Formula & Case & Method & Remark & Result \\
\hline
amorphous oxide of In and Ga in the atomic ratio 1:2 & In atom (bonded to 5 O and 1 H; to 6 O without the defect; 1.99 Å from the defect) at an O vacancy holding one H (charge -1; as H on metal; the missing O was bonded to 3 In and 1 Ga; nearest metals Ga at 1.8 Å, In at 2.2 Å, In at 2.4 Å, In at 2.7 Å and Ga at 2.8 Å) & LAK on r2SCAN geometries & such values missed their lab check, which had only other elements; a learned potential made the glass; metals trap two of the electrons, and in HSE06 such forms are almost never as stable as charge +1; includes a lasting rearrangement of the glass & quadrupole coupling C_Q of ¹¹⁵In 187 MHz \\
aqueous-phase oxidation of Al(OH)2(H2O)-NH2 (a model cluster for AlN) with Br2 at the Al-N bond & stepwise oxidation mechanism, 3 additional explicit waters, etchant concentration 1 mol/L & PBE0-D3(BJ)/SMD//B3LYP-D4 & this method missed its lab check; no saddle was found, so a constrained structure stands in for it; includes the metal's uptake of water; the metal may hold too few waters & Gibbs energy of the second transition state relative to the separated reactants (Br-Br breaks, 25 °C) 45.6 kJ/mol \\
H at the Σ5 (210)[001] symmetric tilt grain boundary in bcc W & interstitial occupancy, solute areal density of 1.11×10¹⁴ cm⁻² & r2SCAN + Landauer transport & this method missed its lab check on pure metals' clean boundaries; may not be converged & specific resistance added to the clean boundary's 0 fΩ m²; specific resistance 1.42 fΩ m²; mean electron reflection probability 54.7 %; Landauer conductance per area 0.3859 ×10¹⁵ S/m² \\
interstitial Cl in amorphous InGaZnO4 (cooled at 270 K/ps) & mean over sites & DD-PBE0 + transition-state theory with r2SCAN prefactors & a learned potential made the glass; not checked against measurements; a lower hop is often missed; one hop doesn't show how mobile it is & log10 of the lowest-barrier hop's rate per second (charge -1, Cl moves to another place, at 100 °C) -0.6; log10 of the lowest-barrier hop's rate per second (charge -1, Cl moves to another place, at 250 °C) 3.1; log10 of the lowest-barrier hop's rate per second (charge -1, Cl moves to another place, at 400 °C) 5.2 \\
SiO2-covered 4H-SiC(11-20) & C atom (bonded to 1 H at 1.09 Å and 3 Si at 1.86 to 1.90 Å; bonded to the added H; 2.2 Å into the 4H-SiC from the interface) at a Si vacancy with added 2 H (charge 0; 2.1 Å into the 4H-SiC from the interface) in a stack & PBEsol ΔSCF on HSE06 geometries & atoms' shifts narrowly missed their lab check; one small model of the interface & core-level C 1s binding-energy shift (relative to the same atom without the defect) -0.16 eV; initial-state part of the C 1s shift (relative to the same atom without the defect) -0.37 eV; final-state (screening) part of the C 1s shift (relative to the same atom without the defect) 0.21 eV \\
ferroelectric o-phase (Pca21) HfO2 (001) layer between two grounded Ti-terminated TiN (111) contacts & 8 cation planes thick, rock-salt TiN strained to fit the film, abrupt single-domain model, polarization counted from cubic fluorite, with 1/2 O added for each outermost cation at its top interface, at the top electrode & PBEsol on r2SCAN+rVV10 geometries & the same calculation in r2SCAN+rVV10 missed its lab check; includes any change in the interface's bonding & change in the electron barrier on polarization switching (pointing away from the electrode minus toward it) 0.05 eV \\
gaseous Pd(OH)(Me-amd) & name: (N,N'-dimethylacetamidinato)(hydroxo)palladium & binary-encounter-Bethe (BEB) theory on Hartree-Fock orbitals with an ωB97M-V threshold & not checked against measurements & total electron-impact ionization cross section at 8 eV 0.00150 Å²; total electron-impact ionization cross section at 10 eV 0.340 Å²; total electron-impact ionization cross section at 12 eV 0.935 Å²; total electron-impact ionization cross section at 15 eV 2.46 Å²; total electron-impact ionization cross section at 20 eV 6.37 Å²; total electron-impact ionization cross section at 30 eV 12.7 Å² \\
surface step Rh(CH2CHCH2)3* + O* → Rh(CH2CHCH2)2(CH2CHCH)* + OH* on the (111) face of rhodium & - & rev-vdW-DF2 & a lower path, on which other bonds change too, may exist; the barrier may be far too high, as the path may not begin at the reactant's lowest pose & zero-point correction to the forward barrier -0.04 eV \\
As vacancy near the interface of pseudomorphic Al0.25Ga0.75As on GaAs(001) & 9.2 Å inside the GaAs layer from interface no. 1, 4-fold Ga coordination & HSE06 & one site in one model; a metastable level; this method missed its lab check & transition level above valence band of GaAs (+3/+2) 0.09 eV; transition level below conduction band of GaAs (+3/+2) 1.16 eV; transition level above valence band of Al0.25Ga0.75As (+3/+2) 0.23 eV; transition level below conduction band of Al0.25Ga0.75As (+3/+2) 1.34 eV; transition level above valence band of GaAs (+1/0) 0.75 eV; transition level below conduction band of GaAs (+1/0) 0.50 eV \\
hydrogen-passivated (2×1) reconstruction of the germanium (001) surface, outside the reaction site & reaction Al(CH3)3(g) → Al(CH3)2* + CH3* (dissociative adsorption) at the two atoms of one dimer (bare Ge and bare Ge), surface cell area 2.56 nm² & r2SCAN+rVV10 & not checked against measurements & adsorption energy before reaction (negative if bound) -0.83 eV; reaction energy (from the separated reactants to the product) -1.93 eV \\
AlAs (F-43m) with 6.25% of the Al atoms replaced by Mg (1.4×10²¹ cm⁻³) & regularly spaced neutral dopants, constrained to the pristine r2SCAN cell, no SO coupling & HSE06 on r2SCAN geometries & not checked against measurements & shift of the valence band edge on doping (aligned at the host's cores) 0.115 eV; spectral weight kept by the valence band edge 94 %; share of the valence band edge on Mg 1.1 %; shift of the conduction band edge on doping (aligned at the host's cores) 0.073 eV; spectral weight kept by the conduction band edge 99 %; share of the conduction band edge on Mg 1.2 % \\
parallel MgCl2 homobilayer with the stacking sequence AbC BcA & stacking sequence read from the bottom up, capital letters denote anions & HSE06 on r2SCAN+rVV10 geometries & not checked against measurements; the conduction edge is a shallow state that may depend on the vacuum's width & conduction band minimum relative to the vacuum above (at Γ) -1.790 eV; share of the conduction band minimum on layer 1 from the bottom 50 %; share of the conduction band minimum on layer 2 from the bottom 50 % \\